Computed values

Calculations on the removal of one surface atom as SiH(g) on Si0.5Ge0.5(100)-(2×1):H surface (one H on each dimer atom) with 13.1 O per nm² then adsorbed (1.23 nm² supercell) with rev-vdW-DF2//r2SCAN+rVV10 (remark: not checked against measurements; a rebuilt layer, which a real surface needn't reach; an upper bound; one random arrangement of the alloy) yield a ΔE_removal at the most favorable site found, with any ligands drawn from the surface of 5.48 eV. Calculations on the removal of one surface atom as CF4(g) on 4H-SiC(0001), with one H on each top Si atom, after adsorbing 6.1 HF per nm² (0.98 nm² supercell) with rev-vdW-DF2//r2SCAN+rVV10 (remark: not checked against measurements; a rebuilt layer, which a real surface needn't reach; an upper bound; on the hexagonally stacked one of this polytype's two terraces) yield a ΔE_removal at the most favorable site found, with any ligands drawn from the surface of 9.38 eV. Calculations on the removal of one surface atom as HfCl4(g) on hydroxylated monoclinic HfO2(-111), with 2.3 terminal OH and 2.3 bridging OH per nm², after adsorbing 3.1 HCl per nm² (1.31 nm² cell) with rev-vdW-DF2//r2SCAN+rVV10 (remark: not checked against measurements; a rebuilt layer, which a real surface needn't reach; an upper bound) yield a ΔE_removal at the most favorable site found, with any ligands drawn from the surface of 8.08 eV. Calculations on the removal of one surface atom as InBr3(g) on originally adsorbate-free (111) facet of bixbyite In2O3 after an uptake of 10.1 HBr per nm² (1.78 nm² supercell) with rev-vdW-DF2//r2SCAN+rVV10 (remark: not checked against measurements; a rebuilt layer, which a real surface needn't reach; an upper bound) yield a ΔE_removal at the most favorable site found, with any ligands drawn from the surface of 1.11 eV.